NaYAs₂O₇ (C2, No. 5) was studied in HSE06, where its calculated Eg (direct) equals 5.883 eV.
VNb4 (R-3m) (on the lattice of VMo4) was studied in HSE06, where its calculated bandgap equals 0.00 eV.
Within r²SCAN, Ba₂CdIn₂O₆ (C2/m, No. 12) (remark: without LO-TO splitting) is found to have an ω_max(Γ) of 665 cm^-1.
Within r²SCAN, ordered In₀.₂Ga₀.₈Sb (Imm2, No. 44) is found to have a volume per atom of 30.0 Å³/atom.
Within HISS, TiTaGaAl (Pmmm, No. 47) is found to have a volume per atom of 15.9 Å³/atom.
Within revTPSS, BaPdH₆ (R3̄m, No. 166) is found to have a directionally averaged hole effective mass (harmonic mean) of 0.508 mₑ.
BaGa₂As₂O₇ (R32, No. 155) was studied in HSE06, where its calculated density equals 4.282 g/cc, its mean nearest-neighbour distance equals 1.858 Å, its a-axis lattice constant equals 5.359 Å, its unit cell dimension c equals 25.19 Å and its mean bond length between the Ba site and its 6 nearest neighbours equals 2.785 Å.
Within HSE06, Cr₃Co (Pmmm, No. 47) is found to have a DOS within ~0.2 eV of EF of 0.584 states/eV per atom and a ⟨vF⟩ of 5.073 10⁵ m/s.
Within optPBE-vdW, CaAuSi (P6̄m2, No. 187) (using the SrAuSi cell parameters) is found to have a DOS within ~0.2 eV of EF of 0.480 states/eV per atom and a ⟨vF⟩ of 6.294 10⁵ m/s.
γ-Mg₂GeO₄ was studied in r²SCAN, where its lowest zone-center optical phonon frequency (negative if imaginary) equals 212.4 cm^-1.
Within HSE06+D3(BJ), Al₂SnSi₃O₁₁ (P1, No. 1) is found to have an E_form of -2.68 eV/atom.
Within EAM (force field), FeAu₃ (I4/mmm, No. 139) is found to have a Hill shear modulus of 44.79 GPa, an E_VRH of 124.1 GPa, a C11 of 217.5 GPa, a C12 of 164.9 GPa, a C13 of 163.9 GPa and a C33 of 211.3 GPa.